Calculated properties

Crystal & Space group & Case & Method & Remark & Result & measured \\
\hline
pyrochlore calcium pyroniobate & - & Na at the Ca position, 1 in 8 & HSE06 & - & computed max. energy gap near EF 2.173 eV; computed highest occupied to lowest unoccupied eigenvalue gap 1.042 eV; total spin magnetic moment of the cell 1 μ_B; largest atomic spin magnetic moment 0.465 μ_B & undoped Ca2Nb2O7 (phase not stated): band gap 4.3 eV (powder) \\
ZrTiI₄ & - & vanadium at the Zr position in a sheet, 1 in 6 & PBEsol & - & lattice constant a 3.717 angstrom; unit-cell edge length b 6.647 angstrom; distance between the outermost atomic planes 4.295 angstrom; avg. dopant–NN distance (8 neighbors) 2.954 angstrom; ΔA_atom/A_atom 0.732 % & - \\
AuInSn & No. 216 & Zn at the In position, 1 in 8 & r2SCAN & doubtful & average DOS within approximately ±0.4 eV of the Fermi level 0.299 states/eV per atom & - \\
HfMoGe & Pnma & (001) surface, 16.5 Å film & r2SCAN & - & ⟨dNN⟩ 2.626 angstrom; z_max − z_min of the slab's atomic positions 14.96 angstrom; minimum interatomic distance 2.540 angstrom & - \\
MgSO₄ (magnesium sulfate) & No. 141 & - & HSE06 & - & computed energy gap 7.95 eV & - \\
MgAl4O7 & C2/c & neutral O vacancy (site 3 of 4), 48-atom cell & HSE06 & - & computed max. energy gap near EF 4.141 eV; computed highest occupied to lowest unoccupied eigenvalue gap 4.141 eV & - \\
Pd2CuIn & I4/mmm & neutral Cu-on-In antisite, 32-atom cell, from the pure elements & PET-OMat-S (machine-learned potential) & - & formation enthalpy 1.09 eV & - \\
Cs3Te2Se2 & P-1 & - & OFR2 & - & average DOS within approximately ±0.2 eV of the Fermi level 0.206 states/eV per atom & - \\
Ti₂WMn₃ & No. 123 & Fe at the Mn position (8-fold site), 16.7% Fe & optB86b-vdW & doubtful: the average over energy may be far from the value at the Fermi level itself, and can even change the other way & average DOS within approximately ±0.4 eV of the Fermi level 0.606 states/eV per atom & - \\
SrIn₂Ge₂O₈ & No. 147 & - & MACE-MPA-0 (machine-learned potential) & - & elastic tensor component C44 15.21 GPa; maximum zone-centre phonon frequency ω_max of the modelled cell 885.5 cm^-1; Poisson's ratio (Voigt–Reuss–Hill average) 0.367; longitudinal sound velocity vl (polycrystalline) 4.793 km s⁻¹; isotropic aggregate VS 2.199 km s⁻¹; θD from the mean sound velocity 283.8 K & - \\
L12 Fe₃Ni & No. 221 & - & LDA & doubtful & avg. Fermi velocity vF 2.623 10⁵ m/s & - \\
RuO2 & C2/m & N substituting for O (site 1 of 3), 1 in 24 & r²SCAN+rVV10 & - & average DOS within approximately ±0.4 eV of the Fermi level 0.597 states/eV per atom & - \\